Crystal & Space group & System & experimental value & Functional & Remark & Result \\
\hline
Sc2LaS3 & P-3m1 & - & - & DFT-PBEsol & - & formation enthalpy -2.07 eV/atom \\
AlInSe2Te & Cm & ε_biax = +0.8% in the (001) plane & - & HSE06+D3(BJ) & - & volume 24.9 A^3/atom \\
VLiS3 & Cm & - & - & DFT-r2SCAN & - & static relative permittivity 8.6 \\
Sc2SbTe & P4/mmm & - & - & DFT-PBEsol & - & min. optical phonon freq. at Γ (imag. as negative) 47.72 cm⁻¹; ab-plane electron-phonon resistivity at 300 K 26.63 uOhm cm; c-axis electron-phonon resistivity at 300 K 22.79 uOhm cm; electron-phonon coupling strength λ 0.308; mean free path le of conduction electrons at 300 K 6.908 nm \\
manganese (Mn) & R-3m & ε_biax = -1% in the (0001) plane & - & DFT-PBEsol & - & min. optical phonon freq. at Γ (imag. as negative) 141.9 cm⁻¹ \\
ordered Mg0.5Hg0.5Te0.75Se0.25 & Cm & - & - & DFT-r2SCAN & - & formation enthalpy -0.69 eV/atom \\
Ta2Nb2CN3 & Amm2 & - & - & MACE-MPA-0 (machine-learned potential) & - & volume 11.1 A^3/atom \\
rock-salt tin telluride & - & uniaxial strain ∥ [001]: -1.5% & unstrained SnTe (NaCl type, Fm-3m): band gap 0.18 eV (300 K) & HISS & - & computed energy gap 0.28 eV \\
BaSrAg4Ge2Si2 & Amm2 & +3% biaxial strain in the (001) plane & - & WC & - & electronic density of states near the Fermi level (within about 0.2 eV) 0.351 states/eV per atom \\
Ca4Zn3HgAs4 & P1 & - & - & r2SCAN+D3(BJ)-ATM & - & computed minimum direct band gap 1.081 eV \\
Al6Ni3CoTi2 & I4mm & - & - & DFT (LDA) & - & electronic density of states near the Fermi level (within about 0.4 eV) 0.643 states/eV per atom \\
2H-tungsten disulfide & P63/mmc & +2.25% strain along the [11-20] axis, no transverse cell relaxation & unstrained WS2 (P63/mmc): band gap 1.3 eV (approximate) & GFN1-xTB (tight binding) & - & computed energy gap 1.61 eV \\
Al3LiTi2 & Cmmm & - & - & DFT-r2SCAN & - & ρ 3.212 g/cm³; mean nearest-neighbour distance 2.743 Å; unit-cell parameter a 3.720 Å; lattice parameter b 12.47 Å; c-axis length 4.093 Å; mean Li-site bond distance (CN = 12) 2.831 Å \\
In2MgGeN4 & I-42m & ε_biax = -1% in the (100) plane & - & PET-OMAD-S (machine-learned potential) & - & ΔE vs. the undeformed cell 1.528 meV atom⁻¹; average in-plane stress (tensile positive) -1.815 GPa \\
ZrMg2N2 & P-3m1 & uniaxial strain ∥ [0001]: -3% & - & DFT (LDA) & - & electronic density of states near the Fermi level (within about 0.2 eV) 0.243 states/eV per atom \\
NiZrF6 & R-3 & - & - & DFT-r2SCAN & doubtful & effective mass of electrons 1.80 m_0 \\
PbCuSr & I41md & lattice parameters set to SrCuGe values & - & PET-MAD-S 1.6 (machine-learned potential) & - & min. optical phonon freq. at Γ (imag. as negative) 53.78 cm⁻¹ \\
In6As5Sb & P-4m2 & - & - & DFT-PBEsol & - & B0 53 GPa \\
Te4Sb3AsSe2 & Cm & - & - & PET-OMat-S+D3(BJ) (machine-learned potential) & - & GH 17.74 GPa; Young's modulus (Voigt–Reuss–Hill average) 45.13 GPa; Poisson's ratio (Hill) 0.272 \\
RhTi5 & P4/mmm & - & - & DFT (LDA) & - & computed energy gap 0.00 eV \\
Al2B3As3Sb2 & Imm2 & - & - & DFT-PBEsol & - & formation enthalpy 0.19 eV/atom \\
CdNiRhSc & F-43m & - & - & DFT-HSE06 & without LO-TO splitting & ω_max(Γ) 222 cm⁻¹ \\
Sc3S2 & R-3m & [11-20], [0001] shear strain component = +2.25% & - & DFT-HSE06 & - & computed energy gap 0.00 eV \\
CuAuCa2 & Fm-3m & - & - & AM05 & - & formation enthalpy -0.33 eV/atom \\